Within DFT (PBEsol), the band of the O-H stretch of weakly hydrogen-bonded OH bonded to Si (the lower in wavenumber of 2 such; one mode per cell) at the reacting site before the step O-H* + Si(nPr)Cl3 → O-Si(nPr)Cl2* + HCl on α-cristobalite SiO2(101) with 4.9 single silanols per nm² (1.6 nm² cell) (remark: not checked against measurements; rough, from few k-points) is found to have an infrared intensity (per cell, summed over both in-plane directions) of 540 km/mol.